Calculated properties

At the r2SCAN+rVV10 shifted to the HSE06 gap level, Ag<sub>2</sub>CdSnTe<sub>3</sub>S [Cm, monoclinic] shows a computed E<sub>onset</sub> − E<sub>g</sub> of 0.05 eV, a threshold energy for direct absorption of 10 per micrometer of 1.59 eV, a direct absorption coefficient at 589 nm of 18 per μm and a maximum theoretical PV efficiency for a 0.5-micrometer-thick absorber (direct absorption only) of 20.5 %.

According to r2SCAN+U shifted to the HSE06 gap, MgTi<sub>2</sub>O<sub>4</sub> [P1, triclinic] has a computed E<sub>onset</sub> − E<sub>g</sub> of 0.28 eV, a threshold energy for direct absorption of 10 per micrometer of 2.36 eV, a direct absorption coefficient at 589 nm of 3.2 per μm and a maximum theoretical PV efficiency for a 0.5-micrometer-thick absorber (direct absorption only) of 22.2 %.

According to r2SCAN shifted to the HSE06 gap, Pb2CdUO8 [Cmmm] has a computed E<sub>onset</sub> − E<sub>g</sub> of 0.54 eV, a threshold energy for direct absorption of 10 per micrometer of 3.67 eV, a direct absorption coefficient at 589 nm of 0.00 per μm and a maximum theoretical PV efficiency for a 0.5-micrometer-thick absorber (direct absorption only) of 3.4 %.

According to r2SCAN shifted to the HSE06 gap, IrGeP [Pmn2<sub>1</sub>, orthorhombic] has a computed E<sub>onset</sub> − E<sub>g</sub> of 0.64 eV, a threshold energy for direct absorption of 10 per micrometer of 1.42 eV, a direct absorption coefficient at 589 nm of 17 per μm and a maximum theoretical PV efficiency for a 0.5-micrometer-thick absorber (direct absorption only) of 8.7 %.

At the r2SCAN+rVV10 shifted to the HSE06 gap level, PbSeBr6 [R-3] shows a computed E<sub>onset</sub> − E<sub>g</sub> of 0.22 eV, a threshold energy for direct absorption of 10 per micrometer of 2.36 eV, a direct absorption coefficient at 589 nm of 3.7 per μm and a maximum theoretical PV efficiency for a 0.5-micrometer-thick absorber (direct absorption only) of 20.5 %.

At the r2SCAN+rVV10 shifted to the HSE06 gap level, Er2TeSe2 [Immm] (remark: 4f levels left out) shows a computed E<sub>onset</sub> − E<sub>g</sub> of 0.56 eV, a threshold energy for direct absorption of 10 per micrometer of 2.77 eV, a direct absorption coefficient at 589 nm of 0.00 per μm and a maximum theoretical PV efficiency for a 0.5-micrometer-thick absorber (direct absorption only) of 7.8 %.

At the r2SCAN shifted to the HSE06 gap + spin-orbit coupling level, Li<sub>2</sub>PbSnSeS<sub>3</sub> [Cm, monoclinic] shows a computed E<sub>onset</sub> − E<sub>g</sub> of 0.08 eV, a threshold energy for direct absorption of 10 per micrometer of 2.74 eV, a direct absorption coefficient at 589 nm of 0.00 per μm and a maximum theoretical PV efficiency for a 0.5-micrometer-thick absorber (direct absorption only) of 17.3 %.

At the r2SCAN+U shifted to the HSE06 gap level, Ca<sub>2</sub>NpMoO<sub>6</sub> [P2<sub>1</sub>/c, monoclinic] shows a computed E<sub>onset</sub> − E<sub>g</sub> of 0.12 eV, a threshold energy for direct absorption of 10 per micrometer of 2.05 eV, a direct absorption coefficient at 589 nm of 18 per μm and a maximum theoretical PV efficiency for a 0.5-micrometer-thick absorber (direct absorption only) of 25.2 %.

At the r2SCAN+rVV10 shifted to the HSE06 gap level, Ba2Cu2NpSe5 [C2/m] shows a computed E<sub>onset</sub> − E<sub>g</sub> of 0.17 eV, a threshold energy for direct absorption of 10 per micrometer of 1.86 eV, a direct absorption coefficient at 589 nm of 12 per μm and a maximum theoretical PV efficiency for a 0.5-micrometer-thick absorber (direct absorption only) of 28.4 %.

At the r2SCAN+U shifted to the HSE06 gap level, NiTi<sub>4</sub>O<sub>4</sub>(PO<sub>4</sub>)<sub>4</sub> [P2<sub>1</sub>/c, monoclinic] shows a computed E<sub>onset</sub> − E<sub>g</sub> of 0.14 eV, a threshold energy for direct absorption of 10 per micrometer of 5.06 eV, a direct absorption coefficient at 589 nm of 0.00 per μm and a maximum theoretical PV efficiency for a 0.5-micrometer-thick absorber (direct absorption only) of 9.5 %.

According to r2SCAN+rVV10 shifted to the HSE06 gap, Fr3Cu3As2 [R-3m] has a computed E<sub>onset</sub> − E<sub>g</sub> of 0.03 eV, a threshold energy for direct absorption of 10 per micrometer of 2.52 eV, a direct absorption coefficient at 589 nm of 2.0 per μm and a maximum theoretical PV efficiency for a 0.5-micrometer-thick absorber (direct absorption only) of 22.3 %.

At the r2SCAN+rVV10 shifted to the HSE06 gap level, TlNdTe2 [R-3m] (remark: 4f levels left out) shows a computed E<sub>onset</sub> − E<sub>g</sub> of 1.27 eV, a threshold energy for direct absorption of 10 per micrometer of 2.77 eV, a direct absorption coefficient at 589 nm of 0.083 per μm and a maximum theoretical PV efficiency for a 0.5-micrometer-thick absorber (direct absorption only) of 6.0 %.

At the r2SCAN shifted to the HSE06 gap level, Mg<sub>2</sub>TaPd<sub>3</sub>Sb<sub>3</sub> [Cc, monoclinic] shows a computed E<sub>onset</sub> − E<sub>g</sub> of 0.34 eV, a threshold energy for direct absorption of 10 per micrometer of 1.06 eV, a direct absorption coefficient at 589 nm of 44 per μm and a maximum theoretical PV efficiency for a 0.5-micrometer-thick absorber (direct absorption only) of 15.6 %.

According to r2SCAN shifted to the HSE06 gap + spin-orbit coupling, Sr<sub>2</sub>Zn<sub>2</sub>O<sub>2</sub>TeS [P3m1, trigonal] has a computed E<sub>onset</sub> − E<sub>g</sub> of 1.82 eV, a threshold energy for direct absorption of 10 per micrometer of 3.86 eV, a direct absorption coefficient at 589 nm of 0.14 per μm and a maximum theoretical PV efficiency for a 0.5-micrometer-thick absorber (direct absorption only) of 3.9 %.

According to r2SCAN shifted to the HSE06 gap, HoErAg<sub>2</sub>Se<sub>4</sub> [Cmm2, orthorhombic] (remark: 4f levels left out) has a computed E<sub>onset</sub> − E<sub>g</sub> of 0.53 eV, a threshold energy for direct absorption of 10 per micrometer of 3.08 eV, a direct absorption coefficient at 589 nm of 0.0062 per μm and a maximum theoretical PV efficiency for a 0.5-micrometer-thick absorber (direct absorption only) of 11.0 %.

According to r2SCAN+rVV10 shifted to the HSE06 gap, Na<sub>8</sub>As<sub>2</sub>Po [Immm, orthorhombic] has a computed E<sub>onset</sub> − E<sub>g</sub> of 0.25 eV, a threshold energy for direct absorption of 10 per micrometer of 2.35 eV, a direct absorption coefficient at 589 nm of 7.4 per μm and a maximum theoretical PV efficiency for a 0.5-micrometer-thick absorber (direct absorption only) of 19.1 %.

At the r2SCAN+rVV10 shifted to the HSE06 gap level, C12H11N3OS [P-1] shows a computed E<sub>onset</sub> − E<sub>g</sub> of 0.21 eV, a threshold energy for direct absorption of 10 per micrometer of 3.14 eV, a direct absorption coefficient at 589 nm of 0.00 per μm and a maximum theoretical PV efficiency for a 0.5-micrometer-thick absorber (direct absorption only) of 4.6 %.

At the r2SCAN+U+rVV10 shifted to the HSE06 gap level, RbTl<sub>3</sub>Cr<sub>2</sub>Cl<sub>9</sub> [P-3m1, trigonal] shows a computed E<sub>onset</sub> − E<sub>g</sub> of 0.02 eV, a threshold energy for direct absorption of 10 per micrometer of 0.64 eV, a direct absorption coefficient at 589 nm of 0.13 per μm and a maximum theoretical PV efficiency for a 0.5-micrometer-thick absorber (direct absorption only) of 12.5 %.

At the r2SCAN+rVV10 shifted to the HSE06 gap level, KTlPbS<sub>2</sub> [C2/m, monoclinic] shows a computed E<sub>onset</sub> − E<sub>g</sub> of 0.18 eV, a threshold energy for direct absorption of 10 per micrometer of 2.44 eV, a direct absorption coefficient at 589 nm of 4.0 per μm and a maximum theoretical PV efficiency for a 0.5-micrometer-thick absorber (direct absorption only) of 23.8 %.

According to r2SCAN shifted to the HSE06 gap, Ba<sub>3</sub>Mn<sub>3</sub>N<sub>5</sub> [P-1, triclinic] has a computed E<sub>onset</sub> − E<sub>g</sub> of 0.07 eV, a threshold energy for direct absorption of 10 per micrometer of 1.54 eV, a direct absorption coefficient at 589 nm of 30 per μm and a maximum theoretical PV efficiency for a 0.5-micrometer-thick absorber (direct absorption only) of 30.8 %.

According to r2SCAN+rVV10 shifted to the HSE06 gap, LiAuCl<sub>4</sub> [C2/c, monoclinic] has a computed E<sub>onset</sub> − E<sub>g</sub> of 0.21 eV, a threshold energy for direct absorption of 10 per micrometer of 3.10 eV, a direct absorption coefficient at 589 nm of 0.00 per μm and a maximum theoretical PV efficiency for a 0.5-micrometer-thick absorber (direct absorption only) of 6.6 %.

According to r2SCAN+U shifted to the HSE06 gap, CaCrGe2O6 [P21/c] has a computed E<sub>onset</sub> − E<sub>g</sub> of 0.39 eV, a threshold energy for direct absorption of 10 per micrometer of 5.64 eV, a direct absorption coefficient at 589 nm of 0.056 per μm and a maximum theoretical PV efficiency for a 0.5-micrometer-thick absorber (direct absorption only) of 12.2 %.

According to r2SCAN+rVV10 shifted to the HSE06 gap, RhI<sub>2</sub>Cl [C2/m, monoclinic] has a computed E<sub>onset</sub> − E<sub>g</sub> of 0.47 eV, a threshold energy for direct absorption of 10 per micrometer of 2.59 eV, a direct absorption coefficient at 589 nm of 0.00 per μm and a maximum theoretical PV efficiency for a 0.5-micrometer-thick absorber (direct absorption only) of 12.4 %.

At the r2SCAN+rVV10 shifted to the HSE06 gap level, Cs2PuI2Cl4 [I4/mmm] shows a computed E<sub>onset</sub> − E<sub>g</sub> of 0.76 eV, a threshold energy for direct absorption of 10 per micrometer of 3.17 eV, a direct absorption coefficient at 589 nm of 0.00 per μm and a maximum theoretical PV efficiency for a 0.5-micrometer-thick absorber (direct absorption only) of 6.3 %.

At the r2SCAN shifted to the HSE06 gap level, YAgCr<sub>2</sub>O<sub>8</sub> [I-4m2, tetragonal] shows a computed E<sub>onset</sub> − E<sub>g</sub> of 0.42 eV, a threshold energy for direct absorption of 10 per micrometer of 3.11 eV, a direct absorption coefficient at 589 nm of 0.00 per μm and a maximum theoretical PV efficiency for a 0.5-micrometer-thick absorber (direct absorption only) of 7.2 %.

At the r2SCAN+U shifted to the HSE06 gap level, Sr<sub>3</sub>CoSb<sub>2</sub>O<sub>9</sub> [C2/m, monoclinic] shows a computed E<sub>onset</sub> − E<sub>g</sub> of 1.04 eV, a threshold energy for direct absorption of 10 per micrometer of 4.27 eV, a direct absorption coefficient at 589 nm of 0.00 per μm and a maximum theoretical PV efficiency for a 0.5-micrometer-thick absorber (direct absorption only) of 3.1 %.

At the r2SCAN shifted to the HSE06 gap level, Li2TlNbS4 [I-42m] shows a computed E<sub>onset</sub> − E<sub>g</sub> of 0.00 eV, a threshold energy for direct absorption of 10 per micrometer of 2.57 eV, a direct absorption coefficient at 589 nm of 0.00 per μm and a maximum theoretical PV efficiency for a 0.5-micrometer-thick absorber (direct absorption only) of 13.6 %.

According to r2SCAN+rVV10 shifted to the HSE06 gap, Rb<sub>2</sub>MnSe<sub>2</sub>S [P-1, triclinic] has a computed E<sub>onset</sub> − E<sub>g</sub> of 0.08 eV, a threshold energy for direct absorption of 10 per micrometer of 1.11 eV, a direct absorption coefficient at 589 nm of 13 per μm and a maximum theoretical PV efficiency for a 0.5-micrometer-thick absorber (direct absorption only) of 28.1 %.

At the r2SCAN shifted to the HSE06 gap level, Nb<sub>4</sub>Rh<sub>5</sub>As<sub>5</sub> [I-4, tetragonal] shows a computed E<sub>onset</sub> − E<sub>g</sub> of 0.40 eV, a threshold energy for direct absorption of 10 per micrometer of 2.15 eV, a direct absorption coefficient at 589 nm of 8.0 per μm and a maximum theoretical PV efficiency for a 0.5-micrometer-thick absorber (direct absorption only) of 19.5 %.

According to r2SCAN shifted to the HSE06 gap, BiCuS<sub>2</sub> [Pm, monoclinic] has a computed E<sub>onset</sub> − E<sub>g</sub> of 0.43 eV, a threshold energy for direct absorption of 10 per micrometer of 2.02 eV, a direct absorption coefficient at 589 nm of 12 per μm and a maximum theoretical PV efficiency for a 0.5-micrometer-thick absorber (direct absorption only) of 20.1 %.

At the r2SCAN shifted to the HSE06 gap + spin-orbit coupling level, Li2CaPuO6 [R-3] shows a computed E<sub>onset</sub> − E<sub>g</sub> of 0.02 eV, a threshold energy for direct absorption of 10 per micrometer of 2.24 eV, a direct absorption coefficient at 589 nm of 0.00 per μm and a maximum theoretical PV efficiency for a 0.5-micrometer-thick absorber (direct absorption only) of 16.5 %.

At the r2SCAN+U shifted to the HSE06 gap level, MnGaIrO<sub>6</sub> [C2/c, monoclinic] shows a computed E<sub>onset</sub> − E<sub>g</sub> of 0.01 eV, a threshold energy for direct absorption of 10 per micrometer of 1.52 eV, a direct absorption coefficient at 589 nm of 60 per μm and a maximum theoretical PV efficiency for a 0.5-micrometer-thick absorber (direct absorption only) of 32.6 %.